First-principles data

## CsHO (space group Cmc2₁), on the lattice of FrHO
r2SCAN results
⟨dNN⟩: 1.672 Å
avg. NN distance at the Cs site (11 neighbors): 3.227 Å

## TaIr2B4 (space group Immm), on the lattice of TaCo2B4
r2SCAN results
⟨dNN⟩: 1.935 Å
avg. NN distance at the Ir site (7 neighbors): 2.178 Å

## Cu₂SiO₃ (space group Cmc2₁), +1.6% biaxial strain in the (100) plane, other dimensions held
rVV10 results
⟨dNN⟩: 1.741 Å
shortest center-to-vertex distance in the Cu coordination polyhedron: 1.916 Å
distance from Cu to its farthest first-shell neighbor: 1.916 Å

## TiWAl (space group Cmcm), on the lattice of VWAl
r2SCAN results
⟨dNN⟩: 2.634 Å
avg. NN distance at the Ti site (8 neighbors): 2.674 Å

## NiCu2Al (space group P4/mmm), on the lattice of TiCu2Al
r2SCAN results
⟨dNN⟩: 2.627 Å
avg. NN distance at the Ni site (12 neighbors): 2.698 Å

## LaBi2O4Br (space group P4/mmm), +1.6% uniaxial strain along [100], other dimensions held
r2SCAN results
⟨dNN⟩: 2.451 Å
shortest center-to-vertex distance in the Bi coordination polyhedron: 2.253 Å
distance from Bi to its farthest first-shell neighbor: 2.270 Å

## Zr₂HfNbSe₈ (space group C2/m), +2% biaxial strain in the (100) plane, other dimensions held
r2SCAN+rVV10 results
⟨dNN⟩: 2.651 Å
shortest center-to-vertex distance in the Nb coordination polyhedron: 2.630 Å
distance from Nb to its farthest first-shell neighbor: 2.638 Å

## NaLiSc₂Te₄ (space group I-4), on the lattice of NaLiGa2Te4
HSE06 results
⟨dNN⟩: 2.736 Å
avg. NN distance at the Sc site (4 neighbors): 2.740 Å

## TaZrCN (space group Pmm2), on the lattice of HfZrCN
r2SCAN results
⟨dNN⟩: 2.282 Å
avg. NN distance at the Ta site (6 neighbors): 2.270 Å

## YCo₂SiAs (space group I4mm), on the lattice of YCo2SiP
r2SCAN results
⟨dNN⟩: 2.381 Å
avg. NN distance at the As site (5 neighbors): 2.312 Å

## Mo₂BP (space group P6₃/mmc), on the lattice of Ta2BP
r2SCAN results
⟨dNN⟩: 2.341 Å
avg. NN distance at the Mo site (6 neighbors): 2.419 Å

## BaTa2O6 (space group P-31m), +1.6% biaxial strain in the (0001) plane, other dimensions held
r2SCAN results
⟨dNN⟩: 2.090 Å
shortest center-to-vertex distance in the Ta coordination polyhedron: 2.005 Å
distance from Ta to its farthest first-shell neighbor: 2.005 Å

## Y₂InCu₃ (space group P4mm), on the lattice of Y2AgCu3
r2SCAN results
⟨dNN⟩: 2.710 Å
avg. NN distance at the In site (14 neighbors): 3.159 Å

## Mg₃Zn₄S₅Se₂ (space group R3m), +3.6% shear strain between [0001] and [11-20]
HSE06 results
⟨dNN⟩: 2.398 Å
shortest center-to-vertex distance in the Mg coordination polyhedron: 2.426 Å
distance from Mg to its farthest first-shell neighbor: 2.571 Å

## CuAl₂Se₃Br (space group Cm), on the lattice of CuAl2Se3I
r2SCAN results
⟨dNN⟩: 2.380 Å
avg. NN distance at the Br site (2 neighbors): 2.462 Å

## wurtzite BP, +1.6% uniaxial strain along [0001], other dimensions held
r2SCAN results
⟨dNN⟩: 1.962 Å
shortest center-to-vertex distance in the B coordination polyhedron: 1.962 Å
distance from B to its farthest first-shell neighbor: 2.007 Å

## AlSb (space group F-43m), +2% uniaxial strain along [110], other dimensions held
r2SCAN results
⟨dNN⟩: 2.688 Å
shortest center-to-vertex distance in the Al coordination polyhedron: 2.688 Å
distance from Al to its farthest first-shell neighbor: 2.704 Å

## CuSn₂ (space group I4/mcm), on the lattice of AgSn2
PBEsol results
⟨dNN⟩: 2.919 Å
avg. NN distance at the Cu site (10 neighbors): 2.936 Å

## Cu₂Ga₂STe₃ (space group C2), +5.4% shear strain between [100] and [010]
HSE06 results
⟨dNN⟩: 2.429 Å
shortest center-to-vertex distance in the Cu coordination polyhedron: 2.317 Å
distance from Cu to its farthest first-shell neighbor: 2.667 Å

## Ba2CoGa (space group R3m), +1% uniaxial strain along [11-20], other dimensions held
r2SCAN results
⟨dNN⟩: 2.887 Å
shortest center-to-vertex distance in the Co coordination polyhedron: 2.482 Å
distance from Co to its farthest first-shell neighbor: 2.493 Å

## CsBr (space group P63/mmc), on the lattice of CsI
HSE06 results
⟨dNN⟩: 3.913 Å
avg. NN distance at the Br site (6 neighbors): 3.913 Å

## TiSnSe₄ (space group P222₁), on the lattice of TiSnS4
r2SCAN results
⟨dNN⟩: 2.435 Å
avg. NN distance at the Se site (2 neighbors): 2.459 Å

## PbGeSeTe (space group R3m), on the lattice of PbSnSeTe
PBEsol results
⟨dNN⟩: 2.939 Å
avg. NN distance at the Ge site (6 neighbors): 3.005 Å

## Au₄AgSn₃ (space group Pmm2), +2% uniaxial strain along [001], other dimensions held
r2SCAN results
⟨dNN⟩: 2.821 Å
shortest center-to-vertex distance in the Ag coordination polyhedron: 2.849 Å
distance from Ag to its farthest first-shell neighbor: 2.856 Å